PBEsol ΔSCF on HSE06 geometries gives a Zr atom (bonded to 6 O at 1.94 to 2.55 Å; 2.8 Å from the defect's centre; 1.8 Å into the amorphous ZrO2 from the interface) at interstitial H (charge +1; 0.9 Å into the amorphous ZrO2 from the interface) in a stack of amorphous ZrO2 on amorphous SiO2 (remark: atoms' shifts narrowly missed their lab check; one small model of the interface; includes a wider rearrangement of the stack) a ΔEB(Zr 3d) relative to the same atom in the defect-free system of 0.10 eV, a ΔEB^initial(Zr 3d) vs. the same atom without the defect of 0.10 eV and a screening part of the defect-induced Zr 3d core-level shift (same atom, with vs. without the defect) of 0.00 eV. r2SCAN ΔSCF on HSE06 geometries predicts that a Zr atom (bonded to 6 O at 2.01 to 2.24 Å; 2.4 Å from the defect's centre; 1.5 Å into the orthorhombic Hf0.5Zr0.5O2 from the interface) at an O vacancy (charge +2; at the interface) in a stack of orthorhombic-phase (100) Hf0.5Zr0.5O2 on top of a-Al2O3 (remark: atoms' shifts narrowly missed their lab check; one small model of the interface; the alloy is an ordered stand-in) has a ΔEB(Zr 3d) relative to the same atom in the defect-free system of 0.14 eV. HSE06 ΔSCF on r2SCAN geometries gives N on O's site next to Ti on Zr's site in monoclinic ZrO2 in P21/c (charge -1, on the O site with 4 Zr at 2.15 to 2.27 Å, atom: Zr with 6 O at 2.06 to 2.28 Å and 1 N at 2.17 Å, 2.2 Å from the defect) (remark: such values missed their lab check, which had only other elements) a Zr 3d BE shift vs. pristine crystal of -0.65 eV. r2SCAN ΔSCF gives a Zr atom (bonded to 5 O at 2.05 to 2.18 Å and 1 N at 2.72 Å; 2.4 Å from the defect's centre; 2.7 Å into the amorphous ZrO2 from the electrode's outer plane) at an O vacancy (1.9 Å into the amorphous ZrO2 from the electrode's outer plane) in a stack of amorphous ZrO2 between TiN(001) electrodes with 5.2 more O per nm² (remark: atoms' shifts narrowly missed their lab check; one small model of the interface; a lower structure may be missing; a final state screened by an electron from the metal, up to 1 eV under the poorly screened one; the shift's zero is unsure by a few tenths of an eV) a ΔBE(Zr 3d) vs. the defect-free a-ZrO2 average at 3–5.5 Å from the metal of -0.30 eV. HSE06 ΔSCF predicts that a Zr atom (bonded to 6 O at 2.05 to 2.22 Å and 1 Cl at 2.40 Å; bonded to the added Cl; 1.7 Å into the orthorhombic Hf0.5Zr0.5O2 from the interface) at an O vacancy with added Cl (charge +1; 0.6 Å into the orthorhombic Hf0.5Zr0.5O2 from the interface) in a stack of orthorhombic Hf0.5Zr0.5O2(100) on amorphous SiO2 (remark: atoms' shifts narrowly missed their lab check; one small model of the interface; the alloy is an ordered stand-in) has a Zr 3d CLS referenced to the mean line inside the orthorhombic Hf0.5Zr0.5O2 without the defect of 0.09 eV. PBEsol ΔSCF on HSE06 geometries predicts that a Zr atom (bonded to 7 O at 2.06 to 2.28 Å; 3.3 Å from the defect's centre; 4.9 Å into the amorphous ZrO2 from the other interface) at interstitial H (charge +1; 5.1 Å into the amorphous ZrO2 from the interface) in a stack of a-ZrO2 on a-Al2O3 (remark: atoms' shifts narrowly missed their lab check; one small model of the interface; includes a wider rearrangement of the stack) has a Zr 3d core-electron binding energy shift (ΔCEBE), zeroed at the interior average of the amorphous ZrO2 film without the defect of -0.11 eV, a Zr 3d core-level shift in the initial-state approximation, relative to the average for atoms inside the amorphous ZrO2 in the absence of the defect of -0.10 eV and a core-hole screening part of the zirconium 3d XPS peak shift from the mean position inside the defect-free amorphous ZrO2 layer of -0.01 eV.